Simulation summary

TiSi2 (Fddd), Al randomly substituted for Si, 11.9 defects per 100 lattice sites, i.e. 18% of the Si sublattice; DFT (PBEsol); typical Al–Al nearest-neighbor distance: 2.83 Å; typical shortest Al–Ti distance for each Al atom: 2.61 Å; typical shortest Al–Si distance for each Al atom: 2.57 Å; typical Ti–Ti nearest-neighbor distance: 3.13 Å; typical shortest Ti–Si distance for each Ti atom: 2.53 Å; typical Si–Si nearest-neighbor distance: 2.53 Å